First-principles data

Formula & Symmetry & Functional & c$_{44}$ [GPa] & Poisson's ratio (Hill) & Longitudinal wave velocity of the polycrystalline aggregate [km s⁻¹] & Polycrystalline shear wave velocity [km s⁻¹] & θ$_{D}$ from elastic constants [K] \\
\hline
MgYPdAg & F-43m & DFT-r2SCAN & 15.68 & 0.400 & 3.961 & 1.616 & 200.7 \\